According to r²SCAN+rVV10 and r²SCAN, Ba2Sr2P2O (I4/mmm) has a strongest IR peak position of 129 1/cm, an integrated intensity of the strongest infrared absorption band of 1963 km/mol, a total intensity of the IR-active modes of 4658 km/mol and a frequency of the highest polar LO mode of 387 1/cm. At the r²SCAN+U and HSE06 level, monoclinic BaTi3(BO3)4 (C2, No. 5) shows a strongest IR peak position of 1344 1/cm, an integrated intensity of the strongest infrared absorption band of 3467 km/mol, a total intensity of the IR-active modes of 27284 km/mol and a frequency of the highest polar LO mode of 1460 1/cm. According to DFT-r2SCAN, rhombohedral CdZn4Se5 (R3m, No. 160) has a strongest IR peak position of 195 1/cm, an integrated intensity of the strongest infrared absorption band of 552 km/mol, a total intensity of the IR-active modes of 1728 km/mol and a frequency of the highest polar LO mode of 245 1/cm. According to r²SCAN+rVV10 and r²SCAN, Ca4Bi2O (I4/mmm) has a strongest IR peak position of 328 1/cm, an integrated intensity of the strongest infrared absorption band of 1823 km/mol, a total intensity of the IR-active modes of 3835 km/mol and a frequency of the highest polar LO mode of 374 1/cm. According to DFT-r2SCAN, monoclinic NaBaScSi2O7 (P2_1/m, No. 11) has a strongest IR peak position of 967 1/cm, an integrated intensity of the strongest infrared absorption band of 1228 km/mol, a total intensity of the IR-active modes of 9683 km/mol and a frequency of the highest polar LO mode of 1103 1/cm. According to r²SCAN+rVV10 and HSE06, orthorhombic Yb(OH)2Cl (Pnma, No. 62) has a strongest IR peak position of 3678 1/cm, an integrated intensity of the strongest infrared absorption band of 761 km/mol, a total intensity of the IR-active modes of 3230 km/mol and a frequency of the highest polar LO mode of 3706 1/cm. At the DFT-r2SCAN level, kesterite Ag2ZnGeS4 shows a strongest IR peak position of 287 1/cm, an integrated intensity of the strongest infrared absorption band of 578 km/mol, a total intensity of the IR-active modes of 2001 km/mol and a frequency of the highest polar LO mode of 396 1/cm. According to DFT-r2SCAN, Zn2SiO4 (R-3) has a strongest IR peak position of 891 1/cm, an integrated intensity of the strongest infrared absorption band of 1209 km/mol, a total intensity of the IR-active modes of 4123 km/mol and a frequency of the highest polar LO mode of 1005 1/cm.